[r2SCAN+rVV10] (100)-(2×1) Si0.5Ge0.5 with one H on each dimer atom, etch step (*Ge)SiF3 + HF(g) + H2O(g) → *GeH + H2O(g) + SiF4(g) (HF breaking the last Si-Ge back bond, with H2O as the proton's relay; once the site has reacted with 2 HF), one Si at the site coordinated before the step to F at 1.58, 1.59 and 1.59 Å and Ge at 2.37 Å, 1.22 nm² simulation cell (remark: not checked against measurements; one random arrangement of the alloy): co-adsorption energy of both molecules before reaction (negative if bound) = -0.87 eV, reaction energy (from the separated reactants to the separated products) = -1.34 eV, reaction energy (from the separated reactants to the adsorbed products, before desorption) = -1.91 eV, desorption energy of both gaseous products = 0.57 eV
[optB88-vdW//rev-vdW-DF2] bond-breaking step that turns adsorbed HfH(NH2)Cl2 into adsorbed Hf(NH2)Cl2 plus hydrogen adatom on Hf/N-terminated HfN(100) (remark: the same calculation in rev-vdW-DF2 missed its lab check): activation barrier from the adsorbed reactant = 1.50 eV
[r2SCAN] Ti vacancy in a stack of amorphous HfO2 between TiN(001) electrodes, electrode side of interface 1, 4.2 Å from the interface, 6 N neighbours, 8.6×10¹³ /cm² (remark: one site in one model; only its sign was checked against measurements): shift of the electron barrier (positive if the effective work function rises) = -0.01 eV
[HISS] alpha-Al2O3 [R-3c], interstitial Cu, net spin 1 μB at charge 0 and 0 μB at charge -1, in a metastable form at charge -1 (remark: one charge is never the lowest (negative U); one vibration describes it poorly; such barriers missed their lab check, and real ones can be far lower): classical capture barrier from the configuration-coordinate curves (electron capture at charge 0) = 0.04 eV, Marcus capture barrier (electron capture at charge 0) = 0.03 eV